Simulation summary

Crystal  Space group  System  Functional  Remark  Result  measured
TaRu3  Pm-3m  (111) surface, 6.7 Å thin film  GGA-PBEsol  -  work function 4.85 eV  -
Y3InGa2N6  Cm  -  r²SCAN  -  density 6.575 g/cm³; mean distance to the nearest neighbour 2.198 Å; lattice constant a 16.79 Å; lattice constant b 3.279 Å; lattice constant c 5.835 Å; β of the conventional cell 107.9 °  -
CsHClF  Ima2  (010) surface, 10.3 Å thin film  LAK  doubtful: it includes the strain energy of another functional's geometry  surface energy 0.19 J/m2  -
chalcopyrite LiGaSe2  -  (110) surface, 10.4 Å thin film  r²SCAN  -  surface energy 0.46 J/m2  -
2H-MoTe2  -  -  DFT-LDA  doubtful  hole mass (harmonic mean over directions) 1.487 m_e  -
W2ReO9  Cmmm  P substituting for O (site 1 of 4), 1 in 18  GGA-PBEsol  -  substitution energy 4.30 eV  -
Ta3W3C5  Cm  -  optB88-vdW  -  energy of formation -0.33 eV/atom  -
CoPdPt2Ge2Si2  I4mm  -  MACE-MPA-0 (machine-learned potential)  -  volume 14.5 Å³/atom  -
ordered AlTa0.5Nb0.5N2O  P1  v_O^0 (next to 1 Al and 1 Ta), supercell size: 30 atoms, reference: pure elements  GGA-PBEsol  -  defect formation energy 5.91 eV  -
MoRu7  Cmm2  Pb substituting for Mo, 1 in 4  GGA-PBEsol  -  lattice constant a 5.444 Å; lattice constant b 8.608 Å; lattice constant c 4.694 Å; mean distance from the doped site to its 12 nearest neighbours 2.771 Å; change in volume per atom 1.456 %  -
MoAlB MAB phase  -  (001) surface, 7.7 Å thin film  r²SCAN  doubtful: the k-mesh, or the interpolation on it, may be too coarse  work function 4.40 eV  -
GaAl2PAs2  P3m1  -  GGA-PBEsol  -  calculated widest gap near the Fermi level 1.163 eV; calculated gap between filled and empty levels 1.163 eV  -
LaYAl2O6  P4/mmm  -  GGA-PBE  -  calculated band gap 3.19 eV  -
MnSe  P-3m1  O_i^0, Se-rich case, periodic cell with 36 atoms  GGA-PBEsol  -  defect formation energy -0.46 eV  -
Co2HfSi2  I4/mmm  -  GGA-PBE  doubtful: it includes the strain energy of another functional's geometry  energy of formation -0.70 eV/atom  -
EuSrAsI  R3m  (11-20) surface, 4.5 Å film  GGA-PBEsol  -  electron affinity 2.34 eV  -
antifluorite Mg2Ge  Fm-3m  (111) surface, 11.0 Å film  HSE06+D3(BJ)  -  calculated smallest direct gap 1.366 eV  bulk Mg2Ge (antifluorite, Fm-3m): smallest direct gap = 1.64 eV (E0 transition at k = 0, tentative assignment, electroreflectance)
delta-TiH2  -  (111) surface, 23.0 Å thin film  r²SCAN  -  density of states within about 0.2 eV of the Fermi level 0.596 states/eV per atom  -
3R-NbS2  -  two-dimensional (2D) nanosheet, 3 layers thick  PBE+D3(BJ)  -  work function 6.13 eV  -
8H-ZnS  P63mc  -  r²SCAN  -  calculated widest gap near the Fermi level 2.585 eV; calculated gap between filled and empty levels 2.585 eV  band gap = 3.83 eV (8H)
HfZr2O6  C2  -  GGA-PBEsol  doubtful  hole mass (harmonic mean over directions) 2.111 m_e  -
wurtzite CdS  P63mc  Bi_S, 1/18 substitution  AM05  doubtful: it includes the strain energy of another functional's geometry  substitution energy 2.93 eV  -
Y4InAlN6  P3m1  neutral In-on-Y antisite (site 4 of 4), 36-atom cell  PBE0@PBE  -  calculated widest gap near the Fermi level 2.897 eV; calculated gap between filled and empty levels 2.897 eV  -
SnTe  R-3m  two-dimensional (2D) nanosheet, 3 layers thick  r²SCAN  -  electron affinity 4.09 eV  SnTe (cubic, Fm-3m): electron affinity = 4.5 eV (298 K)